First-principles data

Compound  Case  Method  Remark  Result
a-InGaO (In:Ga = 1:5)  Ga atom (neighbours O at 1.86, 1.88 and 1.92 Å; H at 1.54 Å; nearest metal Ga at 3.16 Å; 1.54 Å from the defect) at an O vacancy holding one H (charge -1; as H on metal; the missing O was bonded to 1 In and 2 Ga; nearest metals Ga at 1.7 Å, In at 1.9 Å, Ga at 2.1 Å, Ga at 3.1 Å and Ga at 3.6 Å)  HSE06 ΔSCF on r2SCAN geometries  not checked against measurements; a learned potential made the glass; metals trap two of the electrons, and in HSE06 such forms are almost never as stable as charge +1; without the cell's charged background, about 0.2 eV higher per unit of positive charge  Ga 2p core-level shift (CLS) from the mean Ga binding energy in the pristine film -0.28 eV
a single Hf adatom on Rh(110)  -  DFT (PBEsol)  the same calculation in r2SCAN+rVV10 missed its lab check on barriers; the adatom is metastable, as it's lower once it enters or rearranges the surface  ΔE_hop, easy direction 0.301 eV; hopping diffusion barrier along the second easiest direction 1.818 eV; exchange-mechanism migration barrier of the adatom at the surface 0.480 eV